DFT results

Compound  System  Theory  Remark  Result
Si dangling bond (backed by three C) with added Cl near the interface of nitrided SiO2 on the polar faces of 4H-SiC  0.7 Å into the 4H-SiC from interface 1, the Si face, (0001), of 4H-SiC against nitrided SiO2  hybrid DFT (HSE06)  one site in one model; the site was built around H, so may be tight; a lower structure may be missing; not checked against measurements  passivation energy E<sub>pass</sub> vs. Cl<sub>2</sub> molecules at E<sub>F</sub> = E<sub>v</sub> + E<sub>g</sub>/2 of 4H-SiC (exothermic if negative) -2.84 eV; defect passivation reaction energy from HCl evolving 1/2 H<sub>2</sub>, exothermic negative, E<sub>F</sub> at midgap of 4H-SiC -1.86 eV
V_O–Cl complex near the Al<sub>2</sub>O<sub>3</sub>/cation-terminated In<sub>0.5</sub>Ga<sub>0.5</sub>As(001) interface  0.1 Å into the In0.5Ga0.5As from interface 1, the upper cation-terminated (001) face of In0.5Ga0.5As against Al2O3  HISS  one site in one model; includes a wider rearrangement of the stack; not checked against measurements  passivation reaction energy relative to Cl<sub>2</sub> molecules, with the Fermi level at In<sub>0.5</sub>Ga<sub>0.5</sub>As midgap (negative if exothermic) -1.53 eV; energy of passivation by HCl with release of 1/2 H<sub>2</sub> (exothermic if negative), Fermi level at mid-gap of In<sub>0.5</sub>Ga<sub>0.5</sub>As -0.51 eV
oxygen vacancy with added chlorine near the interface between HfSiO<sub>4</sub> and (001) silicon  0.4 Å into the amorphous HfSiO4 from interface 1, the upper (001) face of Si against HfSiO4  DFT (r2SCAN)  one site in one model; not checked against measurements  energy change on passivation, with atoms exchanged with Cl<sub>2</sub> molecules and the Fermi level at the centre of the silicon band gap (negative if energy is released) -1.35 eV; reaction energy ΔE of defect + HCl → passivated defect + 1/2 H<sub>2</sub> (Fermi level at Si midgap, negative when exothermic) -0.38 eV
nitrogen vacancy with added chlorine near the interface between Si<sub>2</sub>N<sub>2</sub>O and (001) silicon  0.2 Å into the Si from interface 1  DFT (r2SCAN)  one site in one model; not checked against measurements  energy change on passivation, with atoms exchanged with Cl<sub>2</sub> molecules and the Fermi level at the centre of the silicon band gap (negative if energy is released) -0.79 eV; reaction energy ΔE of defect + HCl → passivated defect + 1/2 H<sub>2</sub> (Fermi level at Si midgap, negative when exothermic) 0.18 eV